According to optB88-vdW, B4 ZnO has a formation enthalpy of -1.63 eV atom⁻¹. Experimentally, it has a formation enthalpy of -350.5 kJ/mol, or -1.816 eV/atom (wurtzite, 298.15 K).

At the vdW-DF-cx level, perovskite SnBaO3 shows a formation enthalpy of -2.37 eV atom⁻¹.

According to HSEsol, fluorite CdF2 has a formation enthalpy of -2.32 eV atom⁻¹. As measured, it has a formation enthalpy of -164.9 kcal/mol (298 K).

At the r²SCAN, corrected for spin-orbit coupling level, weissbergite (TlSbS2) (space group P-1) shows a formation enthalpy of -0.38 eV atom⁻¹.